| formula | system | functional | shortest bond length from Ru to the ligand's ring N [Å] | longest bond length from Ru to the ligand's ring N [Å] | length of the shortest Ru–OH₂ bond [Å] | length of the longest ruthenium–water bond [Å] |
|---|---|---|---|---|---|---|
| aqueous [Ru(CH2N5)2(H2O)4] | octahedral, singlet, ligand bound by 2 ring N; ligand, in any protonation state: 5-aminotetrazolate | B3LYP-D4/C-PCM with no outer waters | 2.006 | 2.026 | 2.140 | 2.192 |